Calculated properties

compound	space group	system	functional	remark	result
orthorhombic HfCoGe	Pnma	+2.4% biaxial strain parallel to (001), zero out-of-plane strain	r2SCAN meta-GGA	doubtful	energy relative to the unstrained structure 19.12 meV/atom
orthorhombic Lu<sub>2</sub>Sc<sub>6</sub>SbAs<sub>7</sub>	Imm2	-2% strain applied along the [010] axis	SG4	-	energy relative to the unstrained structure 5.539 meV/atom; axial stress under uniaxial loading (tensile positive) -4.442 GPa
RbUO3Cl	P21/m	+1% uniaxial strain along [100]	PET-OMat-S (machine-learned potential)	-	energy relative to the unstrained structure 0.252 meV/atom; axial stress under uniaxial loading (tensile positive) 0.363 GPa
y-Y<sub>2</sub>Si<sub>2</sub>O<sub>7</sub>	-	(010) biaxial strain, ε = +1%	MACE-MPA-0 (machine-learned potential)	-	energy relative to the unstrained structure 1.377 meV/atom; average in-plane stress (σ<sub>xx</sub> + σ<sub>yy</sub>)/2 (tensile > 0) 1.658 GPa
SnGe4Si7	P3m1	+1.5% biaxial strain in the (0001) plane	r2SCAN meta-GGA	-	energy relative to the unstrained structure 5.552 meV/atom; average in-plane stress (σ<sub>xx</sub> + σ<sub>yy</sub>)/2 (tensile > 0) 2.760 GPa
Au5Sn	R32	+3% shear strain between [0001] and [1-100]	DFT (PBEsol)	doubtful	energy relative to the unstrained structure 1.759 meV/atom
rhombohedral GaP	R-3m	shear strain of +4.5% between the [11-20] and [1-100] directions	DFT (PBEsol)	-	energy relative to the unstrained structure 6.914 meV/atom; stress in shear 2.434 GPa
rhombohedral GdOH	R-3m	(0001) biaxial strain, ε = +1.5%	MACE-MPA-0 (machine-learned potential)	-	energy relative to the unstrained structure 3.862 meV/atom; average in-plane stress (σ<sub>xx</sub> + σ<sub>yy</sub>)/2 (tensile > 0) 3.055 GPa
CrPt7	I4/mmm	-3% uniaxial strain along [001]	SevenNet-l3i5 (machine-learned potential)	-	energy relative to the unstrained structure 5.384 meV/atom; axial stress under uniaxial loading (tensile positive) -3.547 GPa
Ti6CoPt	I4/mmm	+2% biaxial strain in the (001) plane, other dimensions held	r2SCAN meta-GGA	-	energy relative to the unstrained structure 12.71 meV/atom; average in-plane stress (σ<sub>xx</sub> + σ<sub>yy</sub>)/2 (tensile > 0) 6.257 GPa
Hg4ZnSe4Te	Imm2	-1% biaxial strain in the (001) plane	GAM	-	energy relative to the unstrained structure 0.857 meV/atom; average in-plane stress (σ<sub>xx</sub> + σ<sub>yy</sub>)/2 (tensile > 0) -0.365 GPa
rhombohedral InGaMgO<sub>4</sub>	R3m	(0001) biaxial strain, ε = -0.8%	DFT-LDA	-	energy relative to the unstrained structure 1.532 meV/atom; average in-plane stress (σ<sub>xx</sub> + σ<sub>yy</sub>)/2 (tensile > 0) -2.455 GPa
tetragonal Mn<sub>3</sub>FeAl<sub>4</sub>	P4/mmm	-1.5% strain applied along the [001] axis	DFT (PBEsol)	-	energy relative to the unstrained structure 0.876 meV/atom; axial stress under uniaxial loading (tensile positive) -1.403 GPa
orthorhombic Ti<sub>3</sub>NbMn<sub>4</sub>	Pmmm	shear strain of +2.25% between the [010] and [100] directions	PET-OMat-S (machine-learned potential)	-	energy relative to the unstrained structure 1.098 meV/atom; stress in shear 1.125 GPa
tetragonal Ba<sub>3</sub>Ni<sub>2</sub>O<sub>6</sub>	I4/mmm	(100) biaxial strain, ε = -1.6%	DFT (PBEsol)	doubtful	energy relative to the unstrained structure 3.583 meV/atom; average in-plane stress (σ<sub>xx</sub> + σ<sub>yy</sub>)/2 (tensile > 0) -2.121 GPa
tetragonal NbTe<sub>4</sub>	P4/mcc	(100) biaxial strain, ε = +1.5%	DFT (PBEsol)	-	energy relative to the unstrained structure 2.683 meV/atom; average in-plane stress (σ<sub>xx</sub> + σ<sub>yy</sub>)/2 (tensile > 0) 1.166 GPa
rhombohedral HfTiNi<sub>2</sub>Si<sub>2</sub>	R3m	(0001) biaxial strain, ε = -0.5%	MACE-MPA-0+D3(BJ) (machine-learned potential)	-	energy relative to the unstrained structure 0.702 meV/atom; average in-plane stress (σ<sub>xx</sub> + σ<sub>yy</sub>)/2 (tensile > 0) -1.535 GPa
tetragonal La<sub>2</sub>Ni<sub>4</sub>ZnGa<sub>3</sub>	P-4m2	-1.2% strain applied along the [110] axis	MACE-MPA-0 (machine-learned potential)	-	energy relative to the unstrained structure 0.193 meV/atom; axial stress under uniaxial loading (tensile positive) -0.295 GPa
Cr3Si-type Nb<sub>3</sub>Si	-	uniaxial ε_[001] = +2.4%, ε<sub>⊥</sub> = 0	r2SCAN meta-GGA	doubtful	energy relative to the unstrained structure 6.042 meV/atom
Lu3ScGe4	Cm	-2% biaxial strain in the (010) plane	r2SCAN meta-GGA	doubtful	energy relative to the unstrained structure 10.86 meV/atom
tetragonal LaAg<sub>2</sub>O<sub>4</sub>	I4<sub>1</sub>/a	(001) biaxial strain, ε = +1.5%	DFT (PBEsol)	-	energy relative to the unstrained structure 2.817 meV/atom; average in-plane stress (σ<sub>xx</sub> + σ<sub>yy</sub>)/2 (tensile > 0) 2.443 GPa
trigonal Ti<sub>2</sub>ZrSe<sub>5</sub>Te	P3m1	+3% biaxial strain parallel to (0001), zero out-of-plane strain	optPBE-vdW	-	energy relative to the unstrained structure 14.14 meV/atom; average in-plane stress (σ<sub>xx</sub> + σ<sub>yy</sub>)/2 (tensile > 0) 3.055 GPa
monoclinic GaAl<sub>3</sub>N<sub>2</sub>As<sub>2</sub>	Cm	-1.5% biaxial strain parallel to (010), zero out-of-plane strain	r2SCAN meta-GGA	-	energy relative to the unstrained structure 5.727 meV/atom; average in-plane stress (σ<sub>xx</sub> + σ<sub>yy</sub>)/2 (tensile > 0) -3.909 GPa
AlIn2GaP3Sb	Pm	+0.8% biaxial strain in the (001) plane	DFT (PBEsol)	-	energy relative to the unstrained structure 1.338 meV/atom; average in-plane stress (σ<sub>xx</sub> + σ<sub>yy</sub>)/2 (tensile > 0) 1.110 GPa